DFT results

compound, symmetry, case, method, remark, result
MgZnSe2, P-4m2, -, PET-OMAD-S (machine-learned potential), -, ZnSe–MgSe mixing energy (F-43m endmembers as reference) 15.08 meV per atom
B2Mn, "P6/mmm, #191", "neutral Vac_Mn defect, 24-atom supercell, B-rich conditions", revTPSS, doubtful: it includes the strain energy of another functional's geometry, ΔE_f 0.67 eV
NaLiTaNbO6, C2, "neutral O vacancy (site 2 of 3), 30-atom cell", PBE, -, calculated widest band gap in the vicinity of the Fermi level 2.637 eV; calculated E_LUMO − E_HOMO 0.984 eV
FeSi, -, "(001) film, about 9 Å thick, with Pd for the outermost Fe", PBEsol, doubtful, mean nearest-neighbour (NN) spacing 2.296 Å; out-of-plane distance between the outermost atoms 7.787 Å; nearest-neighbor distance between a substituted site and the rest of the film 2.350 Å